PBEsol predicts that Ga3P2N [I-4m2] has a C33 of 151.7 GPa, a C44 of 75.20 GPa, a Poisson's ratio from the Hill-averaged bulk and shear moduli of 0.258, an empirical-model Hv of 9.175 GPa, a longitudinal sound velocity vl (polycrystalline) of 6.306 km s⁻¹ and a transverse elastic wave velocity in the polycrystal of 3.600 km s⁻¹.